Simulation summary

Formula, Symmetry, Case, Method, Total spin magnetic moment of the cell [Bohr magnetons], Largest local magnetic moment (spin contribution) [Bohr magnetons]
LuNaS2, R-3m, "Bi_S, 1 out of 14", WC, 1, 0.482